DFT results

formula; case; method; remark; result
gas-phase reaction Zr(vinyl)4 → ZrH(vinyl)3 + C2H2; -; transition-state theory on ωB97M-V; "not checked against measurements; the saddle lies below the separated products"; "log10 k_uni (s⁻¹) in the high-pressure limit at 200 °C -4.6; log10 k_uni (s⁻¹) in the high-pressure limit at 300 °C -1.5; log10 k_uni (s⁻¹) in the high-pressure limit at 400 °C 0.7"
aqueous cleavage of the Si-O bond of Si-OH at a corner of the cage Si4O6, whose other corners bear H (a cluster model of SiO2) by HF with H3O⁺; associative route in 1 M pre-associated etchant with 3 extra explicit solvent waters; ωB97M-V/SMD//B3LYP-D4; this method missed its lab check; "ΔG‡(25 °C, largest rise from reactants or any earlier minimum) 50.2 kJ/mol; decadic logarithm of the Eyring–Polanyi rate per bond in s⁻¹ at 25 °C with the pre-formed etchant complex at 1 mol dm⁻³ 4.0"